Computed values

Compound	Symmetry	Method	Remark	Mean AM spin splitting at the HSE06 level [eV]
KTiCl3	Pnma	HSE06	-	0.001
Co₂O₅P	No. 91	a study of an altermagnet's splitting in HSE06 (with r2SCAN's k-mesh correction)	from a coarse k-mesh	0.087
LiV2F5	Imm2	a test of r2SCAN+U's magnetic order (no splitting calculated)	-	0.000
Li2Fe2TeSe3	C2	a study of an altermagnet's splitting in HSE06 (with r2SCAN's k-mesh correction)	from a coarse k-mesh	0.130
Fe2GeO5	Cc	a study of an altermagnet's splitting in HSE06 (with r2SCAN+U's k-mesh correction)	-	0.047
TiTlF₄	No. 15	a test of r2SCAN+rVV10's magnetic order (no splitting calculated)	-	0.000
CrF₃	No. 227	a test of r2SCAN+U's magnetic order (no splitting calculated)	-	0.000
TiCuLa₂O₆	No. 14	a test of r2SCAN's magnetic order (no splitting calculated)	-	0.000
Ni₂MgO₄	No. 74	a study of an altermagnet's splitting in HSE06 (with r2SCAN+U's k-mesh correction)	-	0.066
MnNb2S4	Cc	a test of r2SCAN+rVV10's magnetic order (no splitting calculated)	-	0.000
FeGaF6	Imma	a study of an altermagnet's splitting in HSE06 (with PBE+U's k-mesh correction)	-	0.024
OsLiO₂F₂	No. 109	a study of an altermagnet's splitting in HSE06 (with r2SCAN's k-mesh correction)	-	0.265